Computed values

Task: estimate the PBEsol result for polar Pca2₁ HfO2 with cation-site fractions of 12.5% Sc and 6.25% W (zero pressure, single Hf26Sc4W2O64 SQS realization, uniform (no nucleation or domain walls) switching via Pbcm with through-plane O displacement past the cations) (remark: not checked against measurements).
Answer: switching barrier 169.5 meV per formula unit, energy of the reversed state relative to the start, with the dopants left in place -0.8 meV per formula unit and spontaneous polarization (half the charge switched along c) 70.8 μC/cm²

Task: estimate the r²SCAN result for the polar Pca2₁ phase of HfO2 with 6.25 cat.% Er and compensating vacancies on 1.56% of O sites ((001) layer under equibiaxial strain of -2%, one Hf30Er2O63 special quasi-random cell, domain-wall-free polarization reversal through the tetragonal phase) (remark: not checked against measurements).
Answer: switching barrier 63.3 meV per formula unit, energy of the reversed state relative to the start, with the dopants left in place 18.1 meV per formula unit and spontaneous polarization (half the charge switched along c) 53.4 μC/cm²

Q: What does LDA give for wurtzite-type GaN with zinc substituted on 16.7% and germanium on 16.7% of the cation sites (stress-free, one Ga32Zn8Ge8N48 SQS, homogeneous ferroelectric reversal along the path through the layered-hexagonal nonpolar reference) (remark: not checked against measurements)?
A: The switching barrier is 450.3 meV per formula unit, the energy of the reversed state relative to the start, with the dopants left in place is 0.4 meV per formula unit and the spontaneous polarization (half the charge switched along c) is 137.0 μC/cm².

Q: What does HSE06 on r2SCAN+rVV10 geometries give for polar orthorhombic HfO2 (Pca2₁) with C on 1.56% of anion sites, charge-compensated by vacancies on 1.56% of O sites (Hf32CO62 cell at zero stress, coherent polarization reversal in which polar layers become spacers and vice versa) (remark: not checked against measurements; may be too low, as this method's own top may lie elsewhere; another path to the same state is lower)?
A: The switching barrier is 53.0 meV per formula unit.

Q: What does HSE06 on r2SCAN+rVV10 geometries give for the polar Pca2₁ phase of ZrO2 with 6.25 cat.% Ho and compensating vacancies on 1.56% of O sites (no applied stress, one quasirandom Zr30Ho2O63 supercell, single-domain homogeneous reversal by way of the T phase (P4_2/nmc)) (remark: not checked against measurements)?
A: The switching barrier is 31.0 meV per formula unit.

Q: What does r2SCAN+rVV10 give for polar Pca2₁ HfO2 with cation-site fractions of 6.25% Ba and 6.25% Mo (no applied stress, one quasirandom Hf28Ba2Mo2O64 supercell, single-domain homogeneous reversal by way of the T phase (P4_2/nmc)) (remark: not checked against measurements; the tetragonal structure is distorted)?
A: The switching barrier is 16.0 meV per formula unit, the energy of the reversed state relative to the start, with the dopants left in place is -15.8 meV per formula unit and the spontaneous polarization (half the charge switched along c) is 48.5 μC/cm².

Q: What does LDA give for polar Pca2₁ ZrO2 with cation-site fractions of 6.25% Y and 6.25% Nb (biaxially strained (+2%) (001) film, single Zr28Y2Nb2O64 SQS, coherent polarization reversal, O-crossing path through Pbcm (cation planes traversed)) (remark: not checked against measurements)?
A: The switching barrier is 124.4 meV per formula unit, the energy of the reversed state relative to the start, with the dopants left in place is 0.2 meV per formula unit and the spontaneous polarization (half the charge switched along c) is 68.0 μC/cm².

Q: What does r2SCAN+rVV10 give for wurtzite-type GaN with magnesium substituted on 16.7% and tin on 16.7% of the cation sites (unstressed, one Ga32Mg8Sn8N48 SQS, +P to −P along the lowest unconstrained path located, 48 f.u. switched) (remark: not checked against measurements)?
A: The switching barrier is 102.5 meV per formula unit.

Task: estimate the LDA result for polar orthorhombic (Pca21) ZrO2 with Lu on 6.25% of the cation sites and compensating vacancies on 1.56% of the O sites ((111) film at +2% biaxial strain, one quasi-random Zr30Lu2O63 cell, uniform polarization reversal with the polar and spacer layers swapping roles) (remark: not checked against measurements).
Answer: switching barrier 16.6 meV per formula unit, energy of the reversed state relative to the start, with the dopants left in place 9.3 meV per formula unit and spontaneous polarization (half the charge switched along c) 44.6 μC/cm²

Q: What does r2SCAN+rVV10 give for wurtzite Zn0.67Mg0.33O with La on 4.17% of the cation sites and compensating vacancies on 2.08% of the cation sites (stress-free, one quasi-random Zn29Mg16La2O48 cell, uniform polarization reversal through the layered hexagonal structure) (remark: not checked against measurements)?
A: The switching barrier is 40.2 meV per formula unit, the energy of the reversed state relative to the start, with the dopants left in place is 0.7 meV per formula unit and the spontaneous polarization (half the charge switched along c) is 73.6 μC/cm².

Q: What does PBEsol give for polar o-ZrO2 co-doped with cation-site Nb (6.25%) and anion-site N (3.12%) (mechanically free, single SQS configuration Zr30Nb2O62N2, uniform polarization flip, spacer layers turn polar and polar layers turn into spacers) (remark: not checked against measurements; another path to the same state is lower)?
A: The switching barrier is 97.4 meV per formula unit.

Q: What does r²SCAN give for the polar Pca2₁ phase of Hf0.75Zr0.25O2 with 3.12 cat.% Ca and compensating vacancies on 1.56% of O sites (unstressed, one Hf23Zr8CaO63 SQS, +P to −P along the lowest unconstrained path located, 32 f.u. switched) (remark: not checked against measurements)?
A: The switching barrier is 52.1 meV per formula unit.

Q: What does LDA give for the polar Pca2₁ phase of Hf0.75Zr0.25O2 with 6.25 cat.% Mg and compensating vacancies on 3.12% of O sites (no applied stress, one quasirandom Hf23Zr7Mg2O62 supercell, single-domain homogeneous reversal by way of the T phase (P4_2/nmc)) (remark: not checked against measurements)?
A: The switching barrier is 32.4 meV per formula unit, the energy of the reversed state relative to the start, with the dopants left in place is 4.1 meV per formula unit and the spontaneous polarization (half the charge switched along c) is 48.7 μC/cm².

Task: estimate the r2SCAN+rVV10 result for ferroelectric orthorhombic (Pca2_1) ZrO2 with 3.12% uncompensated oxygen vacancies (per O site) ((111) film at 0% biaxial strain, Zr32O62 cell, lowest unconstrained path found for polarization reversal in 32 formula units) (remark: not checked against measurements; a path that begins at a vacancy wasn't tried).
Answer: switching barrier 43.2 meV per formula unit

Task: estimate the PBEsol result for wurtzite ZnO with Y on 12.5% of the cation sites and compensating vacancies on 6.25% of the cation sites (stress-free, one quasi-random Zn39Y6O48 cell, uniform polarization reversal through the layered hexagonal structure) (remark: not checked against measurements; includes an atom's hop to another site).
Answer: switching barrier 121.1 meV per formula unit and energy of the reversed state relative to the start, with the dopants left in place 27.3 meV per formula unit

Q: What does r2SCAN+rVV10 give for polar Pca2₁ HfO2 with cation-site fractions of 6.25% Sr and 6.25% W (zero pressure, single Hf28Sr2W2O64 SQS realization, uniform (no nucleation or domain walls) switching via Pbcm with through-plane O displacement past the cations) (remark: not checked against measurements)?
A: The switching barrier is 142.5 meV per formula unit, the energy of the reversed state relative to the start, with the dopants left in place is 1.4 meV per formula unit and the spontaneous polarization (half the charge switched along c) is 68.5 μC/cm².

Q: What does HSE06 on r2SCAN+rVV10 geometries give for polar orthorhombic HfO2 (Pca2₁) with N on 3.12% of anion sites, charge-compensated by vacancies on 1.56% of O sites ((111) film, -2% biaxial strain, Hf32O61N2 supercell, uniform switching with O crossing the cation planes via Pbcm) (remark: not checked against measurements)?
A: The switching barrier is 193.4 meV per formula unit.

Task: estimate the r²SCAN result for wurtzite ZnS doped with 16.7% Cd on the cation sites (unstressed, one Zn40Cd8S48 SQS, +P to −P along the lowest unconstrained path located, 48 f.u. switched) (remark: not checked against measurements).
Answer: switching barrier 76.3 meV per formula unit

Q: What does r2SCAN+rVV10 give for Hf0.5Zr0.5O2:Sn (Pca2₁, Sn on 6.25% of cation sites) ((111) layer under equibiaxial strain of -2%, one Hf15Zr15Sn2O64 special quasi-random cell, domain-wall-free polarization reversal through the tetragonal phase) (remark: not checked against measurements)?
A: The switching barrier is 48.0 meV per formula unit, the energy of the reversed state relative to the start, with the dopants left in place is -1.5 meV per formula unit, the spontaneous polarization (half the charge switched along c) is 56.9 μC/cm² and the spontaneous polarization (normal to the film) is 34.0 μC/cm².

Task: estimate the LDA result for the polar Pca2₁ phase of Hf0.75Zr0.25O2 with 6.25 cat.% Gd and compensating vacancies on 1.56% of O sites (mechanically free, single SQS configuration Hf23Zr7Gd2O63, uniform polarization flip, spacer layers turn polar and polar layers turn into spacers) (remark: not checked against measurements).
Answer: switching barrier 51.0 meV per formula unit, energy of the reversed state relative to the start, with the dopants left in place 21.0 meV per formula unit and spontaneous polarization (half the charge switched along c) 51.1 μC/cm²

Task: estimate the r2SCAN+rVV10 result for polar orthorhombic (Pca21) HfO2 with Y on 6.25% of the cation sites and H on 3.12% of the anion sites (stress-free, one quasi-random Hf30Y2O62H2 cell, uniform polarization reversal through the tetragonal structure) (remark: not checked against measurements).
Answer: switching barrier 78.7 meV per formula unit, energy of the reversed state relative to the start, with the dopants left in place 19.5 meV per formula unit and spontaneous polarization (half the charge switched along c) 50.0 μC/cm²

Task: estimate the r²SCAN result for polar orthorhombic (Pca21) ZrO2 with Sn on 6.25% of the cation sites ((001) film at 0% biaxial strain, one quasi-random Zr30Sn2O64 cell, uniform polarization reversal with oxygen crossing the cation planes, through Pbcm) (remark: not checked against measurements).
Answer: switching barrier 146.9 meV per formula unit, energy of the reversed state relative to the start, with the dopants left in place 0.2 meV per formula unit and spontaneous polarization (half the charge switched along c) 71.0 μC/cm²

Q: What does HSE06 on r2SCAN+rVV10 geometries give for HfO2:Sn (Pca2₁, Sn on 6.25% of cation sites) (biaxially strained (-2%) (001) film, single Hf30Sn2O64 SQS, coherent polarization reversal, O-crossing path through Pbcm (cation planes traversed)) (remark: not checked against measurements)?
A: The switching barrier is 163.2 meV per formula unit.

Q: What does PBEsol give for wurtzite-type AlN with lithium substituted on 4.17% and silicon on 8.33% of the cation sites (stress-free, one Al42Si4Li2N48 SQS, homogeneous ferroelectric reversal along the path through the layered-hexagonal nonpolar reference) (remark: not checked against measurements)?
A: The switching barrier is 195.9 meV per formula unit, the energy of the reversed state relative to the start, with the dopants left in place is -3.0 meV per formula unit and the spontaneous polarization (half the charge switched along c) is 134.7 μC/cm².

Task: estimate the LDA result for wurtzite Al0.75Sc0.25N with O on 6.25% of the anion sites and compensating vacancies on 2.08% of the cation sites ((0001) film at +3% biaxial strain, one quasi-random Al35Sc12N45O3 cell, uniform polarization reversal through the layered hexagonal structure) (remark: not checked against measurements).
Answer: switching barrier 68.0 meV per formula unit and energy of the reversed state relative to the start, with the dopants left in place 7.0 meV per formula unit

Task: estimate the r²SCAN result for wurtzite-type AlN with lithium substituted on 8.33% and vanadium on 8.33% of the cation sites (unstressed, one Al40Li4V4N48 SQS, +P to −P along the lowest unconstrained path located, 48 f.u. switched) (remark: not checked against measurements; a structure has almost no gap, so the k-mesh may be too coarse; a structure wasn't relaxed in its final electronic state; an electronic state is unsure).
Answer: switching barrier 63.4 meV per formula unit

Q: What does LDA give for polar Pca2₁ Hf0.5Zr0.5O2 with cation-site fractions of 6.25% La and 6.25% P (unstressed, one Hf14Zr14La2P2O64 SQS, +P to −P along the lowest unconstrained path located, 32 f.u. switched) (remark: not checked against measurements; the polar phase is strongly distorted; a more distorted form of the stress-free polar phase is lower; the path passes a structure below both polar states; its saddle is one of uniform reversal)?
A: The switching barrier is 4.0 meV per formula unit.

Q: What does HSE06 on r2SCAN+rVV10 geometries give for the polar Pca2₁ phase of HfO2 with 12.5 cat.% Sc and compensating vacancies on 3.12% of O sites (uniform switching with polar-spacer interchange, (111) film, ε_biax = -2%, one quasirandom Hf28Sc4O62 cell) (remark: not checked against measurements)?
A: The switching barrier is 66.6 meV per formula unit.

Q: What does r²SCAN give for polar Pca2₁ HfO2 with cation-site fractions of 6.25% La and 6.25% Nb ((001) layer under equibiaxial strain of 0%, one Hf28La2Nb2O64 special quasi-random cell, domain-wall-free polarization reversal through the tetragonal phase) (remark: not checked against measurements)?
A: The switching barrier is 53.9 meV per formula unit, the energy of the reversed state relative to the start, with the dopants left in place is -5.8 meV per formula unit and the spontaneous polarization (half the charge switched along c) is 49.4 μC/cm².

Q: What does PBEsol give for wurtzite-type AlN with calcium substituted on 16.7% and silicon on 16.7% of the cation sites (film orientation (0001), +3% biaxial strain, single quasi-random Al32Ca8Si8N48 supercell, lowest unconstrained path located for switching 48 formula units) (remark: not checked against measurements)?
A: The switching barrier is 54.8 meV per formula unit.

Task: estimate the r²SCAN result for the polar o-phase of ZrO2 (Pca2₁) ((011) film, biaxial strain ε = +2%, lowest-lying unconstrained +P to −P path found, 32 f.u.) (remark: not checked against measurements).
Answer: switching barrier 25.8 meV per formula unit

Task: estimate the r²SCAN result for wurtzite-type AlN with indium substituted on 12.5% and gadolinium on 12.5% of the cation sites (stress-free, one Al36In6Gd6N48 SQS, homogeneous ferroelectric reversal along the path through the layered-hexagonal nonpolar reference) (remark: not checked against measurements).
Answer: switching barrier 281.9 meV per formula unit, energy of the reversed state relative to the start, with the dopants left in place 1.9 meV per formula unit and spontaneous polarization (half the charge switched along c) 121.2 μC/cm²